First-principles data

| Compound | Space group | Case | Theory | Remark | Result | measured |
|---|---|---|---|---|---|---|
| Nb2CN | P3m1, no. 156 | - | PW91 | - | density of states within about 0.4 eV of the Fermi energy 0.395 states/eV per atom | - |
| Fe5Si3 | P63/mcm, no. 193 | under biaxial strain of -3.6% in the (0001) plane, other dimensions fixed | r²SCAN | - | density of states within about 0.4 eV of the Fermi energy 0.601 states/eV per atom; spin polarisation of the electronic states near the Fermi level -44.86 %; largest atomic spin magnetic moment 1.987 μB | unstrained Fe5Si3 (Mn5Si3 type, P63/mcm): ordered moment = 1.55 μB (for Fe, other of two inequivalent Fe sites) |
| InAu3O2 | Pmma, no. 51 | - | LDA | - | density of states within about 0.4 eV of the Fermi energy 0.198 states/eV per atom | - |
| HfW2ZrO8 | P2/m, no. 10 | - | PBEsol | - | density of states within about 0.4 eV of the Fermi energy 0.514 states/eV per atom; Voigt–Reuss–Hill shear modulus 71.77 GPa; modulus of elasticity (Hill average) 195.2 GPa | - |
| TaNbMo2S8 | Pm, no. 6 | uniaxial strain ε = -3.6% along [010] | r2SCAN+rVV10 | - | density of states within about 0.4 eV of the Fermi energy 0.462 states/eV per atom | - |
| La2Ru6InSi3 | Pmm2, no. 25 | uniaxial strain ε = +3% along [001] | RPBE | - | density of states within about 0.4 eV of the Fermi energy 0.801 states/eV per atom | - |
| W2TiMoSe8 | Pmm2, no. 25 | under biaxial strain of +2% in the (010) plane, other dimensions fixed | GFN1-xTB (tight binding) | doubtful: it relaxed to a cell whose proportions differ from the given one's by over 8% | density of states within about 0.4 eV of the Fermi energy 0.408 states/eV per atom; strain energy Es 7.215 meV/atom; avg. in-plane stress (+ = tension) 2.912 GPa | - |
| Mo3ReS5Se3 | P3m1, no. 156 | under biaxial strain of +1.6% in the (0001) plane, other dimensions fixed | PBE | doubtful | density of states within about 0.4 eV of the Fermi energy 0.240 states/eV per atom; spin polarisation of the electronic states near the Fermi level 16.13 % | - |
| Ta5VN6 | P-6, no. 174 | uniaxial strain ε = +1% along [1-100] | r²SCAN | - | density of states within about 0.4 eV of the Fermi energy 0.155 states/eV per atom; strain energy Es 1.419 meV/atom; uniaxial stress (+ tensile, − compressive) 4.343 GPa | - |
| Ti2SiGe3 | C222 | +2% biaxial strain in the (001) plane | PBE | doubtful: the average over energy may be far from the value at the Fermi level itself, and can even change the other way | density of states within about 0.4 eV of the Fermi energy 0.360 states/eV per atom | - |
| Ga6PNAs3Sb | Cm, no. 8 | -0.5% biaxial strain parallel to (010) | PBE | - | density of states within about 0.4 eV of the Fermi energy 0.087 states/eV per atom; strain energy Es 0.449 meV/atom; avg. in-plane stress (+ = tension) -0.705 GPa | - |
| magnetite (Fe3O4) | Fd-3m | +1.6% biaxial strain in the (001) plane | r²SCAN | - | density of states within about 0.4 eV of the Fermi energy 0.442 states/eV per atom; largest atomic spin magnetic moment 3.803 μB | unstrained Fe3O4 (Fd-3m): ordered moment = 3.6 μB (single crystal, for Fe, 298 K, B (octahedral) site, possibly 1.2% Ti, room temperature uncertain) |
| MoReS3Se | Pmm2, no. 25 | - | optB88-vdW | - | density of states within about 0.4 eV of the Fermi energy 0.425 states/eV per atom | - |
| Ti12In2TlSn | P-6m2 | - | rev-vdW-DF2 | doubtful: the average over energy may be far from the value at the Fermi level itself, and can even change the other way | density of states within about 0.4 eV of the Fermi energy 1.211 states/eV per atom | - |
| In3Cu5O4 | Cm, no. 8 | -1% biaxial strain parallel to (010) | LDA | doubtful: the average over energy may be far from the value at the Fermi level itself, and can even change the other way | density of states within about 0.4 eV of the Fermi energy 0.192 states/eV per atom | - |
| TiZr3S2Se6 | Pm | - | PBE+D3(BJ) | - | density of states within about 0.4 eV of the Fermi energy 0.174 states/eV per atom | - |
| ordered Si1.5Ge0.5C | P3m1, no. 156 | pressurized to 1.5 GPa | rev-vdW-DF2 | - | density of states within about 0.4 eV of the Fermi energy 0.220 states/eV per atom | - |
| Na2Hf3Cl8 | R-3m, no. 166 | fixed Na2Ti3Cl8 cell | LDA | - | density of states within about 0.4 eV of the Fermi energy 0.466 states/eV per atom | - |
| Nb3CN2 | C2/m, no. 12 | uniaxial strain ε = +2.4% along [001] | r²SCAN | - | density of states within about 0.4 eV of the Fermi energy 0.368 states/eV per atom; strain energy Es 7.277 meV/atom; uniaxial stress (+ tensile, − compressive) 8.611 GPa | - |
| Pb3Hg3S2Se4 | P4mm, no. 99 | fixed Pb3Cd3S2Se4 cell | r²SCAN | doubtful | density of states within about 0.4 eV of the Fermi energy 0.185 states/eV per atom | - |
| Fe3SeTe2 | P4mm, no. 99 | - | LDA | - | density of states within about 0.4 eV of the Fermi energy 0.853 states/eV per atom; spin polarisation of the electronic states near the Fermi level -7.34 %; largest atomic spin magnetic moment 2.074 μB | - |
| SnSi2 | P3m1, no. 156 | - | PBE+rVV10L | - | density of states within about 0.4 eV of the Fermi energy 0.150 states/eV per atom | - |
| NbW3S7Se | P3m1, no. 156 | uniaxial strain ε = +0.8% along [11-20] | r2SCAN+D3(BJ) | - | density of states within about 0.4 eV of the Fermi energy 0.200 states/eV per atom; strain energy Es 0.684 meV/atom; uniaxial stress (+ tensile, − compressive) 1.622 GPa | - |
| Co3S4 | Fd-3m, no. 227 | +1.5% biaxial strain parallel to (001) | PBEsol | - | density of states within about 0.4 eV of the Fermi energy 0.611 states/eV per atom; strain energy Es 4.080 meV/atom; avg. in-plane stress (+ = tension) 3.226 GPa | - |
| Ba4FeNiO8 | Pc, no. 7 | - | r2SCAN+rVV10 | - | density of states within about 0.4 eV of the Fermi energy 0.232 states/eV per atom; spin polarisation of the electronic states near the Fermi level 87.33 %; largest atomic spin magnetic moment 2.697 μB | - |
| Hf2Ti3NbN6 | C2/m, no. 12 | +2% biaxial strain parallel to (001) | PBEsol | - | density of states within about 0.4 eV of the Fermi energy 0.422 states/eV per atom; strain energy Es 15.36 meV/atom; avg. in-plane stress (+ = tension) 11.82 GPa | - |
| CoPt4Pd3Si8 | Pm | +3.6% uniaxial strain along [100], other dimensions held | r²SCAN | - | density of states within about 0.4 eV of the Fermi energy 0.252 states/eV per atom; uniaxial stress (+ tensile, − compressive) 8.867 GPa | - |
| MgRu6As2P2 | Amm2, no. 38 | -1% biaxial strain parallel to (001) | PBE | - | density of states within about 0.4 eV of the Fermi energy 0.623 states/eV per atom; strain energy Es 3.175 meV/atom; avg. in-plane stress (+ = tension) -3.298 GPa | - |
| ordered Ta0.5Nb0.5O2 | Pmmm, no. 47 | uniaxial strain ε = -0.5% along [010] | rev-vdW-DF2 | - | density of states within about 0.4 eV of the Fermi energy 0.422 states/eV per atom | - |
| Ti6AgAu | P4/mmm, no. 123 | P4/mmm ordering, 33% unlike pairs | PBE | - | density of states within about 0.4 eV of the Fermi energy 1.583 states/eV per atom; energy relative to the Fm-3m ordering 1.911 meV/atom | - |
| SiC | Pmm2, no. 25 | +4.5% biaxial strain parallel to (100) | r²SCAN | - | density of states within about 0.4 eV of the Fermi energy 0.164 states/eV per atom | - |
| Ni2Ge | Pnma | -2% biaxial strain in the (100) plane | r²SCAN | - | density of states within about 0.4 eV of the Fermi energy 0.426 states/eV per atom | - |